DFT results

[HISS] SrAg2Zn [R-3m, #166]: density of electronic states g(E) within roughly 0.4 eV on either side of the Fermi level = 0.353 states/eV per atom
[LDA] TaMo3S7Se [P3m1, #156], point defect As_Se, 1 out of 4: density of electronic states g(E) within roughly 0.4 eV on either side of the Fermi level = 0.314 states/eV per atom
[LDA] MgPd5Ga [P4/mmm], neutral Pd vacancy (11-fold site), 28-atom cell: density of electronic states g(E) within roughly 0.4 eV on either side of the Fermi level = 0.655 states/eV per atom
[r2SCAN] NbW5Mo2 [C2/m, #12], point defect Nb_W (q = 0) (next to 2 Nb and 6 W), vs. pure elements, 24 atoms/cell: E_f = -0.16 eV
[r2SCAN] Sr2ScBiO6 [R-3], (11-20) surface, 11.6 Å film: electron affinity = 4.55 eV
[GAM] CaZnIn4, slab cut parallel to the (110) plane, approximately 13 Å thick, indexed in the ordered unit cell, with Sr on the outermost Ca sites: work function = 3.28 eV
[MGGAC] Sr4GeS5 [I4, #79], point defect V_Ge (q = 0), 40-atom supercell (remark: doubtful): calculated maximum bandgap in the neighbourhood of the Fermi energy = 1.644 eV
[HSE06] FrLiPo [P4/nmm], (100) surface, 7.7 Å film: surface formation energy = 0.22 J/m2